Calculated properties

Within HSE, Mg on Al's site in α-Al2O3 [R-3c] (charge +1, spin 1, about C1 symmetry, nucleus: Al with 6 O at 1.83 to 1.99 Å, 6.31 Å from the atom with the most spin) (remark: the isotropic part lacks core polarization) is found to have a smallest-magnitude principal component of A(²⁷Al) of -10.8 MHz, an intermediate-magnitude principal value of the ²⁷Al hyperfine tensor of -11.8 MHz and a largest-magnitude principal value of the ²⁷Al hyperfine tensor of -12.3 MHz.

Al-site P in wurtzite AlN (charge -1, spin 1/2, about Cs symmetry, nucleus: Al with 4 N at 1.82 to 1.91 Å, 3.5 Å from the atom with the most spin, mean of 2 alike) was studied in HSE (remark: this charge is never the stable one; the isotropic part lacks core polarization), where its smallest-magnitude principal component of A(²⁷Al) equals -6.30 MHz, its intermediate-magnitude principal value of the ²⁷Al hyperfine tensor equals -6.97 MHz and its largest-magnitude principal value of the ²⁷Al hyperfine tensor equals -7.90 MHz.